First-principles data

With r2SCAN, we obtain for an O atom (bonded to 1 In, 2 Ga and 1 Zn; 3.24 Å from the defect) at interstitial H (charge -1; as H on metal; nearest metals Zn at 1.7 Å, Zn at 1.9 Å, In at 2.2 Å, Ga at 2.7 Å and Ga at 3.1 Å) in amorphous InGaZnO4 (cooled at 3 K/ps) (remark: not checked against measurements; a learned potential made the glass; usually not the lowest form at this charge; includes a lasting rearrangement of the glass; without the cell's charged background, about 0.2 eV higher per unit of positive charge; with the core hole its sign may differ) an initial-state O 1s binding energy relative to the average for oxygen in the defect-free film of 0.15 eV and an initial-state ΔBE(O 1s) vs. the same atom without the defect of 0.10 eV.
With ωB97M-V//ωB97X-D3(BJ), we obtain for the gas-phase ion-pair formation e⁻ + Me2SO2 → CH3SO2CH2⁺ (rearranged) + H⁻ + e⁻ (parent molecule: dimethyl sulfone) (remark: not checked against measurements) a thermochemical reaction threshold ΔE(0 K) of 11.16 eV.
With harmonic transition-state theory on r²SCAN+rVV10//rev-vdW-DF2, we obtain for CH₃CH₂NHCH₃* -> CH₃CHNHCH₃* + H* on δ-Ni₂Si(100) with Ni termination, in the b < a < c setting (remark: the same calculation in rev-vdW-DF2 missed its lab check on barriers) a log10 of the forward rate constant in s⁻¹ at 200 °C of 2.5, a log10 of the forward rate constant in s⁻¹ at 300 °C of 4.4, a log10 of the forward rate constant in s⁻¹ at 400 °C of 5.7, a lg(k_rev/s⁻¹) at 300 °C, site-normalised, unit coverages of 7.7 and a log₁₀ of the surface reaction probability per collision from the gas phase at 300 °C of 0.0.
Calculations on orthorhombic Pca2₁ HfO₂ (stress-free, uniform polarization reversal through the tetragonal structure) with LDA (remark: the same calculation in r2SCAN+rVV10 missed its lab check; real films switch at far lower fields) yield a homogeneous-switching coercive field from the path's steepest slope, forward of 19.7 MV/cm and an intrinsic coercive field for backward switching, from the steepest slope of the energy path of 19.6 MV/cm.
Calculations on the gas-phase reaction Al(CH3CH(CH2)CH3)2Cp → Al(CH3CH(CH2)CH3)2 + Cp with optB88-vdW//PBE0-D3(BJ) (remark: not checked against measurements) yield a 298 K enthalpy of reaction of 313.2 kJ mol⁻¹.
With ωB97X-D3(BJ), we obtain for gaseous SiOClBr (name: bromochlorooxosilicon) a d(Si–O) of 1.506 Å, a d(Si–Cl) of 2.004 Å, a d(Si–Br) of 2.159 Å, a Br-Si-Cl bond angle of 109 degrees, a Br-Si-O bond angle of 126 degrees and a Cl-Si-O bond angle of 126 degrees.
Calculations on the transition state in the aqueous cleavage of the Si-Si bond of SiH(SiH3)2-SiH3 (a cluster model of silicon) by HF with HCl (3 further explicit waters, etchant at 1 mol/L, its parts already together, direct path with no adduct; at this point: Si-F forms, Si-Si breaks and 2 H transfers) with B3LYP-D4/C-PCM yield a d(Si–Si) for the bond to the leaving group of 2.887 Å, an imag. freq. (abs. value) of 154 cm-1, a length of the partially formed Si-F bond of 1.772 Å and an angle between the forming bond and the leaving-group bond of 177 degrees.
Calculations on the reaction Si-C + H2O → Si-OH + H-C of one molecule with one Si-C bond in amorphous Si₃₆N₂₂C₂₈H₅₄ (SiCN:H, [H] = 39 at.%) (single site selected for a low product, r(Si–C) = 1.89 Å, 1 H + 1 N + 2 C on the attacked Si, 1 H + 3 Si on the leaving C, angles to the bond 90°/110°/146°) with r²SCAN on r²SCAN+rVV10 geometries (remark: the same calculation in r2SCAN+rVV10 missed its lab check on reaction energies; the glass is a bond-switching model) yield a reaction energy relative to the gas-phase molecule and the pristine glass (negative = exothermic) of -2.01 eV.
With transition-state theory on rev-vdW-DF2//r²SCAN+rVV10, we obtain for the reaction Ru(EtCp)2 → C14H17Ru* + H* (by C-H scission; Ru(EtCp)2 = bis(ethylcyclopentadienyl)ruthenium) at a full inhibitor layer of butanethiol (bound by BuSH → C4H9S* + ½ H2; 5.9 per nm²), less one molecule per cell, on clean Mo(110) surface (10 Pa gas pressure, 1.54 nm² cell) (remark: not checked against measurements; an unconfirmed saddle; assumes that the H is carried off; the inhibitors move aside, over an unknown barrier; with estimated vibrations) a log10 of net reaction events per site per second at 150 °C, disregarding competing reactions of -13.3, a log10 of net reaction events per site per second at 250 °C, disregarding competing reactions of -11.0 and a log10 of net reaction events per site per second at 350 °C, disregarding competing reactions of -9.5.
Calculations on Al(CH₃)Cl₂* → Al(CH₃)Cl* + Cl* on the Al-terminated RuAl(100) surface with harmonic transition-state theory on optB88-vdW//rev-vdW-DF2 (remark: the same calculation in rev-vdW-DF2 missed its lab check on barriers) yield a log10 of the forward rate constant in s⁻¹ at 200 °C of 7.9, a log10 of the forward rate constant in s⁻¹ at 300 °C of 8.8, a log10 of the forward rate constant in s⁻¹ at 400 °C of 9.5, a lg(k_rev/s⁻¹) at 300 °C, site-normalised, unit coverages of 11.7 and a log₁₀ of the surface reaction probability per collision from the gas phase at 300 °C of 0.0.
With DD-PBE0 on HSE06 geometries, we obtain for Pt on Ga's site in wurtzite GaN (P63mc) (charge 0, spin 3/2, about C3v symmetry) a total gallium spin population of 0.12 electrons, a total nitrogen spin population of 1.35 electrons and a total platinum spin population of 1.53 electrons.
With RPBE on rescaled rev-vdW-DF2 geometries, we obtain for a single substitutional F impurity in the surface plane of Cu(100) (F moves off-site on relaxation) (remark: the same calculation in rev-vdW-DF2 missed its lab check on pure metals) a substitution energy ΔE_sub (F source: HF gas minus 0.5 H₂, Cu sink: solid Cu) of 0.11 eV and an energy of segregation from the corresponding site 5.4 Å deep to this site (negative if favorable) of -1.99 eV.
Calculations on Ru substituting for Al at an intrinsic stacking fault (ISF) on (111) in cubic Al (aluminium) (Fm3̄m) (ΔE = E(site) − E(bulk site)) with RPBE on rescaled r²SCAN geometries (VASP) (remark: not checked against measurements; the reference site may not be converged) yield a site energy at 1.2 Å from the fault center (hexagonal stacking) of 0.107 eV, a site energy at 3.5 Å from the fault center (cubic stacking) of 0.137 eV and a site energy at 5.8 Å from the fault center (cubic stacking) of -0.087 eV.
With DD-RSH-CAM, we obtain for the Zn interstitial in h-boron nitride (remark: a lower state may be missing; this method missed its lab check on levels) a luminescence band width at room temperature for capture of an electron by the defect with charge +2 of 0.72 eV.
With HSE06 on r²SCAN+rVV10 geometries, we obtain for the tetragonal (P42/nmc) phase of Hf₀.₅Zr₀.₅O₂ doped with Er on 6.25% of cation sites, with 1.56% of the O sites vacant for charge compensation (σ = 0, single SQS configuration, Hf₁₅Zr₁₅Er₂O₆₃) (remark: the same calculation in r2SCAN+rVV10 missed its lab check) a relative energy (polar Pca2_1 phase = 0) of 23.2 meV per formula unit.
Calculations on a Ga atom (bonded to 4 O; to 5 O without the defect; 2.12 Å from the defect) at an O vacancy (charge 0; the missing O was bonded to 4 Ga; nearest metals Ga at 1.4 Å, Ga at 2.0 Å, Ga at 2.1 Å, Ga at 2.2 Å and Ga at 3.4 Å) in Ga₂O₃ in the amorphous phase with r2SCAN (remark: not checked against measurements; a learned potential made the glass; with the core hole its sign may differ) yield an initial-state Ga 1s binding energy relative to the average for gallium in the defect-free film of 0.11 eV and an initial-state ΔBE(Ga 1s) vs. the same atom without the defect of 0.21 eV.
Calculations on the outward O diffusion step at the Al₃Sc(111) surface terminated by Al and Sc (weakest-bound O_ads of 9 per cell (10.3 atoms nm⁻²), starting 2.15–4.3 Å below the surface and ending in the first 2.15 Å below it, both at minimum-energy sites, coadsorbates staying on the surface) with BEEF-vdW on rescaled rev-vdW-DF2 geometries (remark: not checked against measurements; the layer reconstructs the surface, and other reconstructions may be lower; a lower minimum on the inner side makes the barrier from there higher) yield a ZPE-uncorrected overall barrier of 0.36 eV.
With TASK, we obtain for H_i near the a-Al₂O₃/a-InGa₃Zn₂O₈ interface (distance to interface 2 = 4.1 Å, in a-Al₂O₃, CN(O) = 1 at q = +1, CN(Al) = 2 at q = -1) (remark: one site in one model; shallow levels aren't counted) a stable charge state q for any E_F in the a-InGa₃Zn₂O₈ gap of 1 e.
With rev-vdW-DF2//r²SCAN+rVV10, we obtain for the reaction O-H* + SiMe3Cl + H2O → O-SiMe3* + HCl + H2O (first ligand exchange) on silanol-terminated SiO₂(101) in the α-cristobalite structure, α_OH = 4.9 OH/nm² (single silanols only) (surface cell area 1.63 nm²) (remark: not checked against measurements) a co-adsorption energy of both molecules before reaction, negative if bound of -1.19 eV, an energy of reaction between isolated reactants and isolated products of -0.21 eV, an overall reaction energy at the best site found, separated reactants to separated products of -0.27 eV, a ΔE_rxn from the separated reactants to the adsorbed products, prior to desorption of -0.98 eV and a ΔE_des for release of both gas-phase products of 0.77 eV.
Calculations on the AlF₂···HF product complex formed by gas-phase abstraction from AlF₃ by atomic hydrogen (spin multiplicity 2) with ωB97M-V//ωB97X-D3(BJ) (remark: not checked against measurements) yield an enthalpy relative to the separated reactants at 298 K of 47.7 kJ mol⁻¹.
With r²SCAN with spin–orbit coupling + Boltzmann transport with a constant mean free path, we obtain for orthorhombic SnPtCa (Pnma) (relaxed using the r2SCAN functional, b the shortest axis and c the longest) (remark: the same calculation in r2SCAN missed its lab check; the mean Hall coefficient's sign depends on the scattering that is assumed) a Hall carrier density at 295 K from the absolute value of the average Hall coefficient of 7.17 ×10²² cm⁻³ and a Hall-effect mobility at 295 K per nm of carrier mean free path of 0.411 cm2/V·s.
Calculations on ZrO₂ in the tetragonal P42/nmc structure with Nb replacing 12.5% of the cations and N replacing 6.25% of the anions (σ = 0, single SQS configuration, Zr₂₈Nb₄O₆₀N₄) with HSE06 (remark: not checked against measurements; the tetragonal cell is distorted, and is tetragonal only on average) yield a calculated E_gap (counting any defect levels) of 4.39 eV.
With CCSD(T)//ωB97X-D3(BJ), we obtain for the dissociative (e,2e) reaction of gas-phase AsH₃ leading to neutral AsH₂ and the H⁺ ion a thermochemical reaction threshold ΔE(0 K) of 16.71 eV.
Calculations on breakdown of C₂H₅ already adsorbed on tungsten (110) into CH₃* and CH₂* with r²SCAN+rVV10//rev-vdW-DF2 (remark: the same calculation in rev-vdW-DF2 missed its lab check) yield an E_a from the adsorbed reactant of 1.25 eV.
With PBEsol, we obtain for the F interstitial in the (101) twin boundary of TiSi₂ with the C54 structure (0.80 nm² of boundary area per solute atom, cell axes in order of increasing length a, b, c) (remark: not checked against measurements) a Rice-Wang change in work of separation per solute atom, solute at its most stable site on either fracture surface (negative if embrittling) of -4.32 eV.
Calculations on the reaction H2* → 2 H* on Al/Ni-terminated NiAl(110) precovered with 8.5 O per nm² (0.94 nm² cell) with rev-vdW-DF2 yield a d_TS(H–H) of the breaking bond of 1.27 Å, a ν_imag of the transition state (magnitude, slab frozen) of 830 cm-1, a net Bader charge on the adsorbate in the activated complex of -0.27 e and a ΔZPE‡ (forward) of -0.01 eV.
Calculations on dissociative ionization of gaseous Pt(CO)₃(PH₃) by electron impact to give Pt(CO)₂(PH₃) + CO⁺ + 2 e⁻ with PBE0-D3(BJ)//ωB97X-D3(BJ) (remark: not checked against measurements) yield a thermochemical reaction threshold ΔE(0 K) of 14.82 eV.
Calculations on SiI₂* on Si-terminated IrSi(011) (setting with b < a < c) with detailed balance with unit sticking on RPBE//rev-vdW-DF2 (remark: the same calculation in rev-vdW-DF2 missed its lab check on binding energies) yield a log10(k_d/s⁻¹) for desorption at 200 °C of -6.5, a log10(k_d/s⁻¹) for desorption at 300 °C of -2.3 and a log10(k_d/s⁻¹) for desorption at 400 °C of 0.6.
Calculations on an undercoordinated Si atom with a dangling bond and bonds to one Ge and two Si near the interface of nitrogen-incorporated SiO₂ on Si₀.₇₅Ge₀.₂₅(110) constrained in plane to the Si lattice (0.6 Å into the Si0.75Ge0.25 from interface 1, total charge 0, reaction: Si• + H2 → Si-H + H) with r2SCAN (remark: one path at one site in one model; the released atom ends up bonded, not free; the same calculation in HSE06 missed its lab check) yield a ΔE_IS vs. DB⁰ + H₂(g) of 0.25 eV, a TS energy referenced to the separated reactants, neutral dangling bond and gas-phase H₂ of 1.22 eV, an energy of the final state with respect to the neutral dangling bond plus free H₂ of 0.54 eV and a reaction energy from isolated reactants to isolated products of 1.23 eV.
With PBEsol at r²SCAN's lattice, we obtain for B on the Si site next to interstitial C in 4H-carborundum (4H polytype, charge -1, Cs symmetry, local vibrational mode: the 3rd highest of 3, mostly of atoms other than the defect's C and B, in a phonon gap) (remark: its lab check passed, but had no case like this) a harmonic vibrational frequency of 703 cm-1.
Calculations on the gas-phase reaction CH3CH(CH3)NCHCHNH → CH3CHCH3 + NHCHCHN with a collision-limit estimate on PBE0-D3(BJ) with Lindemann falloff (remark: not checked against measurements) yield a log k upper limit (base 10, k in s⁻¹) at 300 °C and 100 Pa N₂ of -7.7.
With harmonic free energies on rev-vdW-DF2, we obtain for an adlayer of atomic Cl on Sc/Si-terminated ScSi(010) (axes c < a < b) (1.16 nm² cell) (remark: not checked against measurements; rough, and ignores reactions; a lower bound, as no denser layer was counted) a θ_eq at 200 °C and 10 Pa Cl₂ of 10.3 per nm², a θ_eq at 300 °C and 10 Pa Cl₂ of 10.3 per nm² and a θ_eq at 400 °C and 10 Pa Cl₂ of 10.3 per nm².